Simulation summary

When CsKNa2Li12Si4O16 (I4/m) is calculated with HSE06 hybrid DFT, the optical dielectric constant is 2.57, the real part of the refractive index is 1.60, the birefringence is 0.008, the sub-bandgap reflectance is 0.054 and the electronic polarizability volume is 31.6 Å³ per formula unit.
When In2Ta3Cl9 (C2/m) is calculated with HSE06 hybrid DFT, the optical dielectric constant is 4.84, the real part of the refractive index is 2.20, the birefringence is 0.039, the sub-bandgap reflectance is 0.141 and the electronic polarizability volume is 46.4 Å³ per formula unit.